Simulation summary

Compound & Case & Functional & Remark & Result \\
\hline
Ti(0001) with 3.4 Cl per nm² on its terrace & etch step *TiCl2 + *Cl → TiCl3(g) (the Ti is an adatom, and takes Cl from the terrace), 1.19 nm² cell & rev-vdW-DF2//r2SCAN+rVV10 & not checked against measurements; its electronic state is in doubt; r2SCAN+rVV10's magnetism here may be an artefact; the open-shell product is less sure & reaction energy (to the separated products) 5.30 eV; desorption energy of the gaseous product 4.80 eV; desorption energy of the gaseous product (from its lowest adsorbed form found) 4.95 eV \\
the reaction HfNI* → HfI* + N* on Hf/N-terminated HfN(100) & - & optB88-vdW//rev-vdW-DF2 & this method puts whole depositions too far uphill & reaction energy (each species adsorbed separately) 2.82 eV \\
otherwise clean InP(110) & reaction In(CH3)2* → InCH3* + CH3* (decomposition of an adsorbed fragment; the group's CH3 moves to a surface In atom that is bonded to its site, and its In atom bonds to a surface In atom that is bonded to its site) at two bonded surface atoms (In-CH3 and P-In(CH3)2), 1.47 nm² cell & ωB97M-V//r2SCAN+rVV10 & not checked against measurements; the surface rearranged as it relaxed & reaction energy 0.21 eV \\
elementary step CH₃CH₂I* ⟶ C₂H₅* + I* on a Rh(111) surface precovered with hexafluoroacetylacetonate at 1.3 nm⁻² & 1.57 nm² cell, hfac: hexafluoroacetylacetonate & rev-vdW-DF2 & not checked against measurements & reaction energy (each species adsorbed separately) -1.21 eV \\